DFT results

[HSE06-D3(BJ)//r2SCAN+rVV10] (101) surface of α-cristobalite SiO2 with 4.9 Q³ silanols per nm², reaction O-H* + SiMe(NMe2)3 → O-SiMe(NMe2)2* + HNMe2 (first ligand exchange), 1.63 nm² supercell (remark: not checked against measurements): reactant adsorption energy (negative if bound) = -1.06 eV, reaction energy with reactants and products at infinite separation = -1.19 eV, reaction energy ΔE at the best site sampled, with reactants and products at infinite separation = -1.41 eV, E(adsorbed products before desorption) − E(separated reactants) = -1.51 eV, energy of desorption of the volatile reaction product = 0.33 eV
[HSE06-D3(BJ)//r2SCAN+rVV10] Ge(100) (2×1) surface with two H per dimer, one on each dimer atom, reaction Ge-H* + SiCl4 → Ge-Cl* + SiHCl3 (ligand's swap with surface hydrogen), 1.28 nm² surface cell (remark: not checked against measurements): adsorption energy before reaction (negative if bound) = -0.50 eV, energy of the separated products relative to the separated reactants = 0.01 eV, energy of reaction from isolated reactants to adsorbed products, before any product desorbs = -0.42 eV, desorption energy of the volatile product = 0.43 eV